Task: estimate the r²SCAN+rVV10 result for C2H12O4S [P21/c].
Answer: dE_g/dP -14.8 meV/GPa, calculated ∂Eg/∂(ln V) 0.17 eV, calculated derivative of the smallest direct gap with respect to ln V 0.15 eV and bulk modulus (K) 11.8 GPa